DFT results

| Formula | Symmetry | System | Theory | Isotropic hyperfine parameter a for ¹⁷O [MHz] | Oxygen-17 anisotropic hyperfine constant b, defined by A∥ = a + 2b [MHz] | ¹⁷O quadrupolar coupling constant C_Q [MHz] | EFG asymmetry parameter η | Atomic spin population (Voronoi partitioning) [electrons] | Integrated s spin density inside the atomic PAW sphere [electrons] |
|---|---|---|---|---|---|---|---|---|---|
| α-quartz SiO2 | P3221 | Fe(Si), charge -1, spin 5/2, about C2 symmetry, nucleus: O with 1 Si at 1.58 Å and 1 Fe at 1.84 Å, 1.84 Å from the atom with the most spin, mean of 2 alike | DFT-HSE06 | -15.6 | -1.91 | -3.33 | 0.42 | 0.164 | 0.009 |